Computed values

Task: estimate the r2SCAN+D4 result for a (11-20)-oriented surface of ordered In0.5Ga0.5N (space group P3m1, trigonal) (10.1 Å thick layer) (remark: doubtful: it includes the strain energy of another functional's geometry).
Answer: surface energy 1.61 J m⁻²

Task: estimate the LDA result for In3AlGa2N6 (space group P31m).
Answer: volume per atom 12.8 A^3/atom